Calculated properties

Compound  Method  Single-crystal elastic constant C44 [GPa]  Voigt-Reuss-Hill Poisson ratio ν_VRH
full-Heusler LiIrGa2  GGA-PBEsol  88.52  0.359